DFT results

- step TaF5* + H* → TaF4* + HF* on Si-terminated TaSi2(10-12) at a pre-existing H coverage of 13.8 per nm², in-plane cell area 1.53 nm²: harmonic transition-state theory on RPBE//rev-vdW-DF2 (remark: the surface itself rearranges; the barrier may be too high, as the path starts above the reactants' lowest state; the layer rearranges into a higher form than its reference, and a lower one may exist; the barrier may be too low, as DFT didn't follow the whole path; DFT didn't follow the whole path; may be too fast, as any rise to the separated fragments isn't counted) log10 k_fwd (s⁻¹ per site, unit coverages) at 200 °C -13.5, log10 k_fwd (s⁻¹ per site, unit coverages) at 300 °C -8.9, log10 k_fwd (s⁻¹ per site, unit coverages) at 400 °C -5.6